First-principles data

Q: What does DFT-PBEsol give for NiLa<sub>2</sub>As (space group Pnma, #62)?
A: The minimum optical phonon frequency ω<sub>min</sub> at the Γ point (imaginary modes negative) is 53.58 cm⁻¹.

Task: estimate the rMGGAC result for CrV<sub>4</sub>Se<sub>4</sub> (space group I4/m, #87).
Answer: theoretical VBM–CBM gap 0.30 eV

Q: What does MACE-MPA-0 (machine-learned potential) give for RuBa<sub>3</sub>O<sub>5</sub> (space group Immm, #71)?
A: The cell volume per atom is 17.3 Å3/atom.

Task: estimate the DFT-PBEsol result for Fe<sub>7</sub>Nb<sub>6</sub> (space group R-3m, #166) (under 4 GPa).
Answer: net spin moment 0.48 μB per atom